PET-MAD-S 1.6 (machine-learned potential) predicts that ordered In0.25Ga0.75Te (No. 121) has a highest Gamma-point phonon wavenumber of the calculated cell of 212.3 cm-1.